Simulation summary

We ran DFT-r2SCAN on the (100) surface of La2Pd2Al (space group C2/c) and found that its γ_surf is 0.96 J m-2.

We ran DFT-r2SCAN on the (100) surface of Co2FePb (space group Fm-3m) and found that its γ_surf is 0.65 J m-2.

We ran DFT-r2SCAN on Cd2ScSbO6 (space group #14) and found that its V/N is 11.9 Å3/atom.

We ran DFT-r2SCAN on MnGaAl (space group #129) and found that its V/N is 14.5 Å3/atom.

When BaPaO3 (space group Pm-3m) is calculated with DFT-r2SCAN, the shear modulus μ is 56 GPa and the modulus of elasticity is 145 GPa.

We ran DFT-r2SCAN on the (103) face of ZrFe2Si2 (space group #139) and found that its work function φ is 4.26 eV.

When the (10-10) face of Nb2InC MAX phase is calculated with the study of adsorption in HSE06+D4 (starting from r²SCAN's structures), the HSE06-D4 Ead of O is -1.317 eV.

We ran DFT-r2SCAN on the (210) face of ZrNbGe (space group #62) and found that its γ_surf is 1.97 J m-2.

When the (10-14) face of BaAl2Sb2O7 (space group #155) is calculated with DFT-r2SCAN (remark: perhaps lowered by a distortion), the γ_surf is 0.90 J m-2.

When Li2Tl2SnTe4 (space group Ibam) is calculated with r²SCAN+rVV10, the E_f is -0.56 eV/atom.

When Sr11CaV24O72 (space group #6) is calculated with DFT-r2SCAN, the net magnetic moment μ is 0.00 μ_B/atom.

We ran DFT-r2SCAN on the (100) face of Ti2C (space group #227) and found that its work function φ is 3.80 eV.

We ran r²SCAN+U on Na2NiSnO4 (space group #10) and found that its net magnetic moment μ is 0.00 μ_B/atom.

We ran DFT-r2SCAN on Zr5Sn3C (space group #193) and found that its density ρ is 7.51 g/cm3, its energy relative to the most stable decomposition products is -21 meV per atom, its cohesive energy of the solid is 5.86 eV/atom and its DOS at the Fermi level is 0.64 per eV per atom.

When the (100) face of Ca2Ti3O8 (space group #12) (against: water) is calculated with r²SCAN+rVV10, the semilocal ionization energy is 3.81 eV and the χ (semilocal DFT) is 0.58 eV.

When LaIr4In6 (space group #121) is calculated with r²SCAN, harmonic, the r2SCAN frequency of the lowest optical mode at Γ (negative values denote imaginary frequencies) is 41 cm^-1, the max. phonon frequency at q = 0 (r2SCAN, without NAC) is 229 cm^-1, the lowest r2SCAN vibrational frequency among modes that double the unit cell (negative for an imaginary mode) is -30 cm^-1, the most negative vibrational frequency with the r2SCAN meta-GGA (0 if all frequencies are real) is -30 cm^-1 and the upper limit of the r2SCAN phonon spectrum is 236 cm^-1.

We ran DFT-r2SCAN on SrNb15N20 (space group #8) and found that its shear modulus μ is 120 GPa and its modulus of elasticity is 302 GPa.

We ran DFT-PBEsol on W23Rh48Si (space group #6) and found that its density ρ is 15.09 g/cm3, its energy relative to the most stable decomposition products is 16 meV per atom and its DOS at the Fermi level is 0.43 per eV per atom.

We ran DFT-r2SCAN on La2Mn2Si2N (space group #12) and found that its bulk elastic modulus is 86 GPa.

We ran rev-vdW-DF2 on BiS2 (space group #12) and found that its E_f is -0.35 eV/atom.

We ran the study of adsorption in HSE06+D4 (starting from r²SCAN's structures) on the (001) face of TaNiSi (space group #62) and found that its HSE06-D4 Ead of H is -1.22 eV.

When YTi4N5 (space group #87) is calculated with DFT-r2SCAN, the shear modulus μ is 161 GPa and the modulus of elasticity is 397 GPa.

We ran r²SCAN+U on NiIrO4 (space group Cmmm) and found that its V/N is 10.4 Å3/atom.

When the (20-1) surface of MnZn13 (space group C2/m) is calculated with DFT-r2SCAN, the work function φ is 4.15 eV.

We ran r²SCAN+rVV10 on Cd8Zn23PtTe32 (space group P-42m) and found that its maximum local magnetic moment is 0.62 μ_B, its μ0M is 0.00 T and its lowest energy among non-FM spin configurations, referenced to FM is -12 meV per magnetic atom.

We ran r²SCAN+rVV10 on CsNi2As2 (space group C2/m) and found that its density ρ is 5.87 g/cm3, its energy relative to the most stable decomposition products is -40 meV per atom, its cohesive energy of the solid is 3.82 eV/atom and its DOS at the Fermi level is 0.32 per eV per atom.

When SrCu3Al5 (space group #63) is calculated with DFT-r2SCAN, the E_f is -0.28 eV/atom.

When alpha-V2O5 (space group Pmmn) is calculated with r²SCAN+U, the bulk elastic modulus is 64 GPa. Experiment gives V2O5 (Pmmn) a bulk modulus of 50 GPa.

We ran DFT-r2SCAN on SrPd6Al4 (space group #187) and found that its current spin polarization (I_maj − I_min)/(I_maj + I_min) is 0.00 %, its ωp,min over all directions is 3.83 eV, its maximum directional plasma frequency ωp,max is 3.92 eV, its bulk resistivity times mean free path, ρ0λ is 18.7 10⁻¹⁶ Ω m², its minimum ρλ over the transport axes is 15.9 10⁻¹⁶ Ω m² and its (ρλ)_max (worst axis) is 20.5 10⁻¹⁶ Ω m².

We ran DFT-r2SCAN on La3In4Ge (space group #140) and found that its E_f is -0.73 eV/atom.

We ran DFT-r2SCAN on the (121) surface of Co4Ir (space group I4/m) (remark: on (121), O next to Co, H to Ir) and found that its DFT-r2SCAN energy of side-by-side H2O dissociation products is -0.96 eV.

We ran DFT-r2SCAN on the (010) surface of AuScW2O8 (space group P2/c) and found that its VBM depth below vacuum is 7.29 eV.